Computed values

a-InGaZnO₄ at a low density of 5.53 g/cm³, In atom (bonded to 6 O at 2.06 to 2.60 Å), undefected host, quenched structure no. 2
functional: LAK on r2SCAN geometries
remark: such values missed their lab check, which had only other elements; a learned potential made the glass
¹¹⁵In quadrupolar coupling constant C_Q: -166 MHz